Simulation summary

Cd2MgS5Zn2(010) surface (space group Cm), 5.9 Å film | r2SCAN+D4 | surface energy 0.65 J/m²
Au3Co2Hf3(10-10) surface (space group P-62m), 12.0 Å film | r2SCAN meta-GGA | surface energy 2.39 J/m²
AsGaIn4P4(100) surface (space group I-4m2), 8.2 Å film | PET-MAD-S 1.6 (machine-learned potential) | surface energy 0.69 J/m²
Ca3RhSn3(001) surface (space group C2/m), 14.2 Å film | r2SCAN meta-GGA | surface energy 0.74 J/m²